Computed values

formula  symmetry  case  functional  remark  result
AlFeO4  I41md, tetragonal  neutral Al vacancy, 36-atom supercell  DFT-r2SCAN  not the ground state; doubtful: the moment doesn't fit the electron count, so bands are partly filled on this k-mesh  cell spin magnetic moment 19.67 μB; largest single-site spin moment (m_max) 2.219 μB
Cu2LaF6  C2/m, monoclinic  (110) surface, 7.4 Å slab  DFT-PBEsol  -  ionization energy 5.47 eV
GaCr2C MAX phase  P63/mmc, hexagonal  Zr substituting for Ga, 12.5% Zr doping  DFT (LDA)  -  electronic density of states near the Fermi level (within about 0.4 eV) 0.873 states/eV per atom
YGeS  I4/mmm  (100) surface, 3.7 Å film  DFT (LDA)  -  electronic density of states near the Fermi level (within about 0.2 eV) 0.713 states/eV per atom
Cd3SSe2  P63mc, hexagonal  (10-10) surface, 11.0 Å slab  DFT-HSE06  -  calculated energy gap 2.04 eV
Al2Pd  -  (110) thin film, film thickness ~15 Å  DFT-r2SCAN  -  electronic density of states near the Fermi level (within about 0.2 eV) 0.382 states/eV per atom
RuFeIr6  P4/mmm  Ni substituting for Ru, 1 in 4  DFT-PBEsol  -  electronic density of states near the Fermi level (within about 0.4 eV) 1.061 states/eV per atom; cell spin magnetic moment 0.000 μB; largest single-site spin moment (m_max) 2.097 μB
MoTaB  Cmcm, orthorhombic  (001) surface, 7.9 Å slab  BEEF-vdW  -  electronic density of states near the Fermi level (within about 0.2 eV) 0.710 states/eV per atom
GaAl3Cd4As4S4  R3m, rhombohedral  -  DFT-PBEsol  -  single-crystal elastic constant C44 24.18 GPa; maximum zone-centre vibrational frequency of the computational cell 405.3 cm^-1; energy of mixing ΔE_mix (reference states: CdGaAsS and CdAlAsS, both in space group R3m) 0.723 meV/atom; isotropic Poisson ratio (VRH) 0.312; polycrystalline P-wave velocity 4.787 km s⁻¹; transverse wave speed cT in a polycrystalline solid 2.504 km s⁻¹
Ba4PI5  C2/m, monoclinic  (100) surface, 10.1 Å slab  HSE12s  -  calculated energy gap 2.49 eV
NiCo2Fe5  Pm, monoclinic  -  DFT-r2SCAN  -  electronic density of states near the Fermi level (within about 0.4 eV) 0.601 states/eV per atom; electron spin polarization in an energy window around EF -55.93 %; largest single-site spin moment (m_max) 2.905 μB
Ru2CaSiP  Fmm2, orthorhombic  -  revTPSS  -  electronic density of states near the Fermi level (within about 0.4 eV) 0.448 states/eV per atom
CuNb3  P4/nmm, tetragonal  neutral Nb vacancy (next to 5 Cu and 4 Nb), 32-atom supercell  r²SCAN+rVV10  -  electronic density of states near the Fermi level (within about 0.4 eV) 0.915 states/eV per atom
FeMnBaAs2  I-4m2, tetragonal  neutral Fe vacancy, 25-atom supercell  DFT-r2SCAN  doubtful  electronic density of states near the Fermi level (within about 0.4 eV) 0.585 states/eV per atom; electron spin polarization in an energy window around EF 0.04 %; cell spin magnetic moment 31.11 μB
VBiO3  Pnma  -  LDA+U  -  largest single-site spin moment (m_max) 1.825 μB
Cd2Pb4Se3Te3  Cm, monoclinic  Ga substituting for Pb (site 2 of 4), on 1 of 12 sublattice sites  DFT-PBEsol  -  substitution energy 0.66 eV
InPS2Se2  C2  (100) surface, 8.8 Å film  DFT (LDA)  doubtful: it includes the strain energy of another functional's geometry  surface energy per unit area 0.39 J/m²
PdLi2Br6  P-31m, trigonal  nanosheet, 1L nanosheet  vdW-DF2  -  formation energy from the elements -1.09 eV/atom
Al6Rh5Ru  Immm, orthorhombic  (001) surface, 12.6 Å slab  HSE03  doubtful: it includes the strain energy of another functional's geometry  surface energy per unit area 2.26 J/m²
GaRh5Mg2B2  P4/mbm, tetragonal  In substituting for Ga, on 1 of 4 sublattice sites  r²SCAN+SOC  -  substitution energy 1.02 eV
AuNi  P4/nmm, tetragonal  (001) surface, 20.8 Å slab  DFT (LDA)  -  electronic density of states near the Fermi level (within about 0.2 eV) 1.096 states/eV per atom; electron spin polarization in an energy window around EF -57.38 %; largest single-site spin moment (m_max) 0.472 μB; magnetocrystalline anisotropy energy (positive for an easy axis) 0.142 meV/atom; magnetocrystalline anisotropy energy per unit film area (positive for an easy axis) 3.494 mJ/m²; atomic orbital magnetic moment (most magnetic element) 0.045 μB
VO2  P-1, triclinic  -  HSEsol  -  net spin moment 0.33 μB per atom
AgGdSi  P-62m, hexagonal  -  SevenNet-0 (machine-learned potential)  -  bulk elastic modulus 86 GPa
NiPt7  Fm-3m, cubic  Ag substituting for Ni, on 1 of 4 sublattice sites  DFT-HSE06  doubtful: the cells may be in different spin or electronic states, so their differences needn't come from the stated change  electronic density of states near the Fermi level (within about 0.4 eV) 0.702 states/eV per atom; electron spin polarization in an energy window around EF -37.31 %; cell spin magnetic moment 15.85 μB; largest single-site spin moment (m_max) 1.097 μB